First-principles data

WSiC₂ (P3m1, trigonal) was studied in MACE-MPA-0 (machine-learned potential), where its min. optical phonon freq. at Γ (imag. as negative) equals 12.11 cm⁻¹. Within GGA-PBE, YO (F-43m) (-1% biaxial strain in the (110) plane) is found to have an average volume per atom of 18 Å³ per atom. Within MACE-MPA-0 (machine-learned potential), TaAs (I4₁md, tetragonal) (biaxial ε∥ = -1%, (001) plane) is found to have a min. optical phonon freq. at Γ (imag. as negative) of 115.1 cm⁻¹. Within MACE-MPA-0 (machine-learned potential), AuGaSe₂ (P3m1, trigonal) is found to have an average volume per atom of 26 Å³ per atom. Within r2SCAN+rVV10, ScB₅As₆ (Amm2, orthorhombic) is found to have a theoretical E_gap of 0.0 eV. Within DFT-LDA, TiSnO4 (Pnc2) is found to have a CBM effective mass of 1.18 mₑ. Y₅V₂O₁₂ (C2/m, monoclinic) was studied in PBE+U, where its cell length a equals 12.22 Å, its lattice parameter b equals 5.783 Å, its c-axis lattice parameter equals 7.323 Å and its ∠(a, c) of the conventional cell equals 107.5 degrees. Within MACE-MPA-0 (machine-learned potential), rock-salt SnSb (Fm-3m) (remark: without LO-TO splitting) is found to have a top zone-centre optical mode of 55 cm⁻¹. rock-salt CsBr (under biaxial strain of -4.5% in the (001) plane, other dimensions fixed) was studied in GGA-PBE, where its min. optical phonon freq. at Γ (imag. as negative) equals 58.48 cm⁻¹. Within GGA-PBEsol, InCuO (Cmme, orthorhombic) (remark: doubtful: it includes the strain energy of another functional's geometry) is found to have a heat of formation of -0.5 eV per atom. BaPbTi₂O₆ (Amm2, orthorhombic) (biaxial ε∥ = +1.5%, (001) plane) was studied in GGA-PBE, where its CBM effective mass equals 0.90 mₑ. Within DFT-LDA, ZrSiC₂ (P3m1, trigonal) is found to have a theoretical smallest valence-to-conduction band gap at the same k-point of 1.154 eV. Within rev-vdW-DF2, AsTe (Fm-3m, cubic) (biaxial ε∥ = +0.5%, (001) plane) is found to have an average volume per atom of 27 Å³ per atom. Sr₃SiSe (P3m1, trigonal) was studied in PET-OMat-S (machine-learned potential) (remark: without LO-TO splitting), where its top zone-centre optical mode equals 255 cm⁻¹. Within revPBE+D3(BJ), MgZnO₂ (R-3m, rhombohedral) (biaxial ε∥ = -1%, (0001) plane) is found to have an E_strained − E_unstrained of 2.415 meV per atom and an average in-plane normal stress (+ tensile, − compressive) of -3.645 GPa. LiNb₂AgO₆ (R32, rhombohedral) (ε = +2% along [0001], all other strain components zero) was studied in GGA-PBE, where its E_strained − E_unstrained equals 3.507 meV per atom and its stress along the uniaxial loading direction (positive for tension) equals 4.715 GPa.